compound & space group & case & functional & remark & result \\
\hline
Mn substituting for Al at the Σ5 (210)[001] symmetric tilt grain boundary in L12 Al3Sc & - & 2.68 solute atoms/nm² & DFT-LDA & - & Mn dopant magnetic moment 2.27 μB \\
dried non-crystalline SiO2 featuring exposed, strained Si sites and free OH groups at an areal density of 1.4 nm⁻² & - & reaction SnCl4 → SnCl3* + Cl*, 1.45 nm² slab cell, gas phase at 10 Pa & transition-state theory on HSE06-D3(BJ)//r2SCAN+rVV10 & r2SCAN+rVV10 missed its lab check on sticking probabilities; an unconfirmed saddle; one patch of a glass that a learned potential made; the slab has a lower form; with estimated vibrations & log10 of the rate constant from the adsorbed state in s⁻¹ at 250 °C 7.0 \\
interstitial H near the interface of amorphous SiO2 on amorphous InGaZnO4 & - & 4.0 Å into the amorphous InGaZnO4 from interface 2, bonded to 1 O at charge +1, bonded to 1 Ga at charge -1 & HSE & one site in one model; one charge is only metastable; its depth differs with its charge; this method missed its lab check; includes rebonding & ΔQ between the relaxed geometries of charge states +1 and -1 18.5 amu^½ Å \\
Si & - & In_Si-Cu_i pair, lowest-energy configuration for each charge state & HSE & - & change in defect formation energy at -1.5% volumetric strain under hydrostatic deformation, charge state 0 161 meV; change in defect formation energy at +1.5% volumetric strain under hydrostatic deformation, charge state 0 -156 meV; change in defect formation energy at -2% biaxial strain in the (001) plane, most favorable orientation, charge state 0 248 meV; change in defect formation energy at +2% biaxial strain in the (001) plane, most favorable orientation, charge state 0 -278 meV; formation energy at -1% strain under [110] uniaxial stress relative to the unstrained crystal, charge state 0, energetically most favourable orientation 55 meV; formation energy at +1% strain under [110] uniaxial stress relative to the unstrained crystal, charge state 0, energetically most favourable orientation -65 meV \\
amorphous InGaZnO4 & - & O atom (bonded to 1 In, 1 Ga and 1 Zn; to 1 In, 1 Ga and 2 Zn without the defect; 2.49 Å from the defect) at an O vacancy (charge 0; the missing O was bonded to 2 Ga and 1 Zn; nearest metals In at 2.1 Å, Zn at 2.1 Å, Ga at 2.2 Å, Ga at 2.9 Å and In at 3.2 Å) & r²SCAN & such values missed their lab check; a learned potential made the glass & C_Q(¹⁷O) 4.08 MHz; quadrupolar asymmetry parameter ηQ 0.67 \\
half-monolayer (2×1) phase of O in triply coordinated sites on Mo(110) & - & N atom (bonded to 2 C, and to 2 Mo of the surface) of intact adsorbed imidazole, coverage 0.89 × 10¹⁴ cm⁻² & r2SCAN ΔSCF on r2SCAN+rVV10 geometries & not checked against measurements; at best metastable, as a reacted form is lower & core-level N 1s binding-energy shift (relative to N bonded to 2 C in gaseous imidazole, after adding the adsorbate-free surface's work function) 0.51 eV; initial-state part of the N 1s shift (relative to N bonded to 2 C in gaseous imidazole, after adding the adsorbate-free surface's work function) 3.55 eV; final-state (screening) part of the N 1s shift (relative to N bonded to 2 C in gaseous imidazole, after adding the adsorbate-free surface's work function) -3.04 eV \\
4H-SiC & P63mc & Mn on Si's site, on the hexagonal site of Si, net spin 4 μB at charge -1 and 5 μB at charge -2 & HISS & such barriers missed their lab check, and real ones can be far lower & classical electron capture barrier at charge -1 from the configuration coordinate diagram 0.70 eV; non-radiative electron-capture barrier by Marcus theory, starting from charge state -1 0.83 eV; Marcus activation energy for hole capture by the defect in charge state -2 2.34 eV \\
a free-standing (010) film of 6 cation layers cut from monoclinic (P21/c) ZrO2 & - & with 1 H2O taken up on each face per 27 Å² cell & one-shot HSE06 on r2SCAN+rVV10 orbitals and geometries & this method missed its lab check; sensitive to the arrangement of H; the k-mesh can miss a band edge & ionization energy from the bulk VBM at the surface with the higher vacuum level 7.83 eV; IP (bulk VBM, lower-vacuum-level side) 7.56 eV \\
H-covered diamond(001)-2×1 & - & reaction CH3(g) + H* → CH4(g) (abstraction by a radical) at a surface C atom, in-plane supercell area 1.01 nm² & r2SCAN+rVV10 & not checked against measurements & adsorption energy prior to reaction, negative for binding -0.12 eV; reaction energy with both reactants and products at infinite separation -0.11 eV; reaction energy from separated reactants to adsorbed products, before desorption -0.24 eV; energy required to desorb the gaseous product 0.14 eV \\
amorphous Al2O3 surface with an OH density of 7.2 nm⁻² & - & reaction O-H* + HfCp(OMe)3 → O-Hf(OMe)3* + CpH (HfCp(OMe)3 = (cyclopentadienyl)trimethoxohafnium), in-plane cell area 1.11 nm² & HSE06-D3(BJ)//r2SCAN+rVV10 & r2SCAN+rVV10 missed its lab check on barriers; a higher saddle may lie on the way; a lower path may exist; crowded by its periodic images; one patch of a glass that a learned potential made; other bonds change too; the slab has a lower form & activation barrier relative to the adsorbed state 1.02 eV; energy of the transition state with respect to the separated reactants -0.94 eV \\
amorphous Si36F8O68 representing fluorosilicate glass (SiOF) with 7 at.% F & - & one N2 molecule, deepest energy well in a single cell, centered 3.04 Å from the closest atom of the undisturbed matrix, with a closest contact of 3.05 Å between N and F & rev-vdW-DF2 on r2SCAN+rVV10 geometries & not checked against measurements; the glass is a bond-switching model & binding energy of the dissolved species in the host (free gas as zero, negative if bound) -0.24 eV \\
trigonal Ta2N & P-31m & vacancy-mediated Ru diffusion, replacing tantalum, with a tantalum-site vacancy as its partner & PBEsol on r2SCAN geometries & not checked against measurements; activation energies built on it missed their lab check & Em in the (001) plane 3.41 eV; upper bound on the migration barrier for three-dimensional diffusion 3.68 eV; peak energy of the highest impurity–vacancy exchange step, measured from the most strongly bound impurity–vacancy pair 3.06 eV \\
cubic Pd & Fm-3m & point defect H_i, preferred site, H chemical potential from H2(g) & PBEsol on rescaled r2SCAN geometries & run without spin, though r2SCAN would give the crystal moments & solution energy E_sol excluding zero-point energy -0.34 eV; zero-point-corrected dissolution energy (zero-point term from r²SCAN) -0.42 eV \\
clean Ru(0001) & - & reaction HfI4 → HfI3* + I* at a full inhibitor layer of butylphosphonic acid (bound by BuPO3H2 → PC4H10O3* + ½ H2; 5.7 per nm²), 1.57 nm² slab cell, gas phase at 10 Pa & transition-state theory on rev-vdW-DF2//r2SCAN+rVV10 & not checked against measurements; from a constrained structure, not a true saddle; the final products' energy is unknown; the inhibitors move aside, over an unknown barrier; the reference layer relaxed to a lower form; with estimated vibrations & log10(net TOF / s⁻¹) at 150 °C, without competing reactions -77.3; log10(net TOF / s⁻¹) at 250 °C, without competing reactions -62.9; log10(net TOF / s⁻¹) at 350 °C, without competing reactions -53.0 \\
amorphous In-Ga-Zn oxide (In:Ga:Zn = 2:1:3) & - & O atom (bonded to 1 Ga and 2 Zn; to 1 In, 1 Ga and 1 Zn without the defect; 2.42 Å from the defect) at interstitial H (charge -1; as H on metal; nearest metals In at 1.7 Å, Ga at 2.6 Å, Zn at 2.7 Å, Ga at 2.8 Å and Zn at 3.1 Å) & r²SCAN & not checked against measurements; a learned potential made the glass; usually not the lowest form at this charge; includes a lasting rearrangement of the glass; without the cell's charged background, about 0.2 eV higher per unit of positive charge; with the core hole its sign may differ & O 1s BE shift (initial state only) vs. mean O BE of the defect-free film -0.40 eV; defect-induced initial-state shift in the O 1s binding energy of the same atom -0.17 eV \\
gas-phase dissociative ionization e⁻ + GaMe(NCO) → Ga(NCO) + CH3⁺ + 2 e⁻ & - & - & r2SCAN-D4//ωB97X-D3(BJ) & not checked against measurements & 0 K thermochemical threshold energy 11.09 eV \\
hydroxylated monoclinic HfO2(001) with a bridging OH coverage of 7.6 per nm², in which 1.9 OH per nm² have been replaced by Cl & - & reaction OH(surface) + 1/2 Cl2(g) → Cl(surface) + 1/2 O2(g) + 1/2 H2(g), 1.05 nm² slab cell & HSE06//r2SCAN+rVV10 & not checked against measurements & mean reaction energy between zero coverage and this coverage 1.55 eV \\
β-Si3N4(0001) with 6.0 NH2 and 6.0 NH per nm² & - & etch step (*N)2(*NH)Si(NH2) + COF2(g) → (*N)2(*NH)SiF + NH2(COF)(g) (COF2 replacing NH2), 1.50 nm² cell & r2SCAN+rVV10 & - & zero-point correction to the activation barrier from the adsorbed state -0.04 eV; ZPE correction to the transition-state energy (vs. separated reactants) 0.04 eV; ZPE correction to the adsorption energy before reaction 0.08 eV; zero-point energy correction to the reaction energy, from separated reactants to separated products 0.01 eV \\
A-type La2O3 & - & N_O-V_O pair, lowest-energy configuration for each charge state & DD-r2SCAN & not checked against measurements & defect relaxation volume in charge state +1 at EF = E_VBM 3.9 Å³; defect relaxation volume in charge state +1 at EF = E_CBM 4.4 Å³; slope of defect formation energy vs. (001) biaxial tensile strain, charge state +1, Fermi level at VBM 32 meV/%; rate of change of the formation energy with uniaxial-stress tensile strain along [100], q = +1, Fermi energy at the valence band edge, lowest value over orientations -6 meV/%; formation energy change per unit tensile strain under [100] uniaxial stress, highest value over orientations, q = +1, EF at the valence band maximum 12 meV/% \\
In-substituted GaN in the zinc blende structure, with an In cation site fraction of 16.7% & - & zero external stress, random alloy modelled by one Ga40In8N48 SQS & DFT-LDA & not checked against measurements & cell parameter a 4.536 Å \\
Rh3Tl2S2 & R-3m & r2SCAN structure & LAK + Boltzmann transport with a constant mean free path & not checked against measurements & three-axis average of the transverse orbital MR at a field-mean free path product of 100 T nm 0.49 %; three-axis average of the transverse orbital MR at a field-mean free path product of 1000 T nm 17 %; longitudinal orbital magnetoresistance Δρ/ρ at Bℓ = 100 T nm, averaged over three axes 0.40 %; longitudinal orbital magnetoresistance Δρ/ρ at Bℓ = 1000 T nm, averaged over three axes 13 % \\
β-Ta2H & C222 & axes a < b < c & PBEsol + Boltzmann transport with electron-phonon scattering & the same calculation in r2SCAN missed its lab check & ρph along the a axis at 295 K 9.67 μΩ-cm; ρph along the b axis at 295 K 11.7 μΩ-cm; phonon-limited electrical resistivity along c at 295 K 11.6 μΩ-cm; phonon-limited electrical resistivity at 295 K from the direction-averaged conductivity 10.9 μΩ-cm; electron mean free path λ at 295 K, from the ρλ product and the phonon-limited resistivity 7.90 nm \\
interstitial H near the Si(001)/Si3N4 interface & - & 8.5 Å into the Si from interface 1, bonded to 2 Si at charge +1, bonded to 1 Si at charge -1, Fermi level at the VBM of Si, against H2 molecules & HSE & one site in one model; not checked against measurements & defect formation energy E_f for q = +1 0.74 eV; defect formation energy E_f for q = 0 1.71 eV; defect formation energy E_f for q = -1 2.46 eV \\
monoclinic P21/c ZrO2 co-doped with Sc (6.25%) and Mo (3.12%) on the cation sublattice & - & zero external stress, random alloy modelled by one Zr29Sc2MoO64 SQS & r2SCAN+rVV10 & - & mean atomic charge of Sc from Bader analysis 2.12 e; mean atomic charge of Zr from Bader analysis 2.68 e; mean atomic charge of Mo from Bader analysis 2.85 e; mean atomic charge of O from Bader analysis -1.33 e \\